Simulation summary

O<sub>2</sub>* → 2 O* on Hf/N-terminated HfN(100) / optB88-vdW//rev-vdW-DF2 (remark: the same calculation in rev-vdW-DF2 missed its lab check; no saddle was found on the path) / energy of the proposed path's top above the adsorbed reactant: 0.00 eV / energy of the proposed path's top relative to the gas-phase reactant: -4.39 eV
NH<sub>3</sub>-facilitated reaction of water with Si(OH)<sub>3</sub>-H that breaks the Si–H bond in aqueous solution, 3 added explicit waters, c(etchant) = 1 mol/L, along the associative path / ωB97M-V/SMD//B3LYP-D4 (remark: this method missed its lab check; the change with temperature is unreliable) / Gibbs energy barrier at 80 °C (largest rise from the reactants or any minimum reached first): 87.8 kJ/mol / log10 of the Eyring rate per bond in s⁻¹ (80 °C, 1 mol/L of etchant): -0.1
BaZrO<sub>3</sub> in the perovskite structure with 1 H_i and 1 Zr-site Al per 8 f.u., lowest-energy config. found, stress = 0, SG P1, pseudocubic a ≤ b ≤ c / GGA-PBEsol (remark: not checked against measurements; functionals disagree on whether it's polar; includes local shifts around the defects) / mean polar displacement of Zr along a: 0.010 Å / mean polar displacement of Zr along b: 0.000 Å / mean polar displacement of Zr along c: 0.036 Å
CdF<sub>2</sub> (111) surface, reaction Cd* + F* + Si(CH3)3(OCH3)(g) → Cd(OCH3)* + SiF(CH3)3(g) at a top Cd atom (originally bonded to 7 F), lateral cell area of 1.50 nm² / r2SCAN+rVV10 (remark: not checked against measurements; a state may be metastable) / reaction energy of the ligand's uptake: -0.25 eV
the gas-phase ligand exchange ZrH3Cl + BH3 → ZrH4 + BH2Cl / ωB97M-V//ωB97X-D3(BJ) (remark: not checked against measurements) / reaction enthalpy at 298 K: 122.9 kJ/mol / Gibbs energy of reaction at 100 °C and 1 bar: 123.4 kJ/mol / Gibbs energy of reaction at 200 °C and 1 bar: 123.6 kJ/mol / Gibbs energy of reaction at 300 °C and 1 bar: 123.8 kJ/mol / Gibbs energy of reaction at 400 °C and 1 bar: 124.1 kJ/mol
m-HfO<sub>2</sub>, Ir<sub>Hf</sub> defect, charge +2, spin 3/2, about C1 symmetry, nucleus: Hf with 7 O at 2.02 to 2.40 Å, 3.39 Å from the atom with the most spin / DD-PBE0 on HSE06 geometries (remark: the ground state is unsure) / net spin on the atom (in its Voronoi cell): 0.003 electrons
extra Fe atom in organosilicate glass (SiCOH) whose bridges are one-quarter CH<sub>2</sub>, q = +2, ensemble mean over amorphous models, lowest-energy site in each / r²SCAN (remark: this method missed its lab check; the glass is a bond-switching model) / distance from Fe to its nearest atom: 2.00 Å
α-cristobalite SiO2(101) with 4.9 single silanols per nm², loss peak (mostly the antisymmetric C-H stretch of CH3 bonded to O) in the infrared difference spectrum (after less before, reacting groups only, field normal to the surface, 20 cm-1 line width) of the step O-Hf(OMe)3* + H2O → O-Hf(OH)(OMe)2* + MeOH (earlier: Hf(OMe)4 monomer binds at O-H and loses OMe as MeOH), 1.6 nm² cell / r2SCAN+rVV10 (remark: such values missed their lab check in r2SCAN+rVV10; the product may have lower forms) / harmonic wavenumber: 3071 cm-1
Ni<sub>2</sub>Si in Pnma, argon hopping between interstitial positions, at the energy minimum Ar displaces one Si atom and sits on its lattice site / PBEsol on rescaled r2SCAN geometries (remark: not checked against measurements; the whole cell distorts with the interstitial, so it may depend much on the cell's size; the small cell strains the interstitial, raising its energy; the small cell strains the saddle, raising its energy; one hop wasn't confirmed by a DFT saddle, so a barrier may be higher; a lower path may have been missed; reaching this path from the most stable site may cost more) / migration barrier for diffusion in three dimensions (without zero-point energy): 0.99 eV / migration barrier for diffusion in three dimensions (with zero-point energy from r2SCAN): 0.98 eV
gaseous NbEtF4, name: ethyltetrafluoroniobium / G0W0@ωB97X-D3(BJ)//ωB97X-D3(BJ) (remark: not checked against measurements) / binding energy of occupied level 13 (counted from the highest, with levels of like energy grouped): 21.0 eV / binding energy of occupied level 14 (counted from the highest, with levels of like energy grouped): 24.8 eV / binding energy of occupied level 15 (counted from the highest, with levels of like energy grouped): 35.6 eV / binding energy of occupied level 16 (counted from the highest, with levels of like energy grouped): 36.4 eV
gas-phase Ga(C<sub>2</sub>H<sub>5</sub>)F<sub>2</sub>···Zn(C<sub>2</sub>H<sub>5</sub>)<sub>2</sub> adduct formed prior to ligand exchange to Ga(C<sub>2</sub>H<sub>5</sub>)<sub>2</sub>F and Zn(C<sub>2</sub>H<sub>5</sub>)F, spin singlet / r2SCAN-D4//ωB97X-D3(BJ) (remark: not checked against measurements) / enthalpy at 298 K relative to the separated reactants: -51.3 kJ/mol
the aqueous cleavage of the Zn-Te bond of Zn(OH)(H2O)2-TeH (a cluster model of ZnTe) by OH⁻, 3 further explicit waters, etchant at 1 mol/L, hydrolysis / ωB97M-V/C-PCM//B3LYP-D4 (remark: this method missed its lab check; the metal has fewer neighbors than in many solids, so may react far more easily than its film; the metal may hold too few waters; ωB97M-V's barriers on metals are below measured ones) / Gibbs energy barrier at 25 °C (largest rise from the reactants or any minimum reached first): 45.0 kJ/mol / log10 of the Eyring rate per bond in s⁻¹ (25 °C, 1 mol/L of etchant): 4.9
near-interfacial V_O defect with one H atom added, a-HfO<sub>2</sub> on a-Al<sub>2</sub>O<sub>3</sub>, z = 0.9 Å into amorphous HfO<sub>2</sub>, with z = 0 at interface 1 / HISS (remark: one site in one model; a metastable level in HSE06; the passivant doesn't stay bonded at the defect; includes a wider rearrangement of the stack; the same calculation in HSE06 missed its lab check) / transition level above valence band of amorphous HfO2 (+2/+1): 1.86 eV
hexagonal GaN, Mn<sub>Ga</sub>-F<sub>i</sub> complex, charge -1, spin 2, about Cs symmetry, nucleus: N with 1 Mn at 1.95 Å and 3 Ga at 1.95 to 1.96 Å, 1.95 Å from the atom with the most spin / r2SCAN on HSE06 geometries / quadrupole coupling eQVzz/h of ¹⁴N: -0.35 MHz / net spin on the atom (in its Voronoi cell): 0.000 electrons
OH-saturated 4H-SiC(0001), each outermost Si carrying one OH, ordered monolayer of the silanetriol C6H7F9O3Si (O-H* + R-Si(OH)3 → O-Si(OH)2R* + H2O, R = 1H,1H,2H,2H-perfluorohexyl), packing density 2.44 molecules/nm², 1 per supercell / rev-vdW-DF2 (remark: on the hexagonally stacked one of this polytype's two terraces; the silanes aren't cross-linked) / number of gauche bonds in the tails: 0 per cell / mean number of bonds to the surface: 1 per molecule / bond length from the molecule's Si to the surface's O: 1.66 Å
aqueous reaction of water with the SiO<sub>2</sub> model cluster Si(OH)<sub>2</sub>F-OSiH<sub>3</sub> that breaks the Si–O bond, microsolvated by 4 additional waters, in pure water, associative channel / ωB97M-V/SMD//B3LYP-D4 (remark: this method missed its lab check) / Gibbs energy of the fourth transition state relative to the separated reactants (Si-O breaks, 25 °C): 52.7 kJ/mol / Gibbs energy of the product complex relative to the separated reactants (25 °C): 26.9 kJ/mol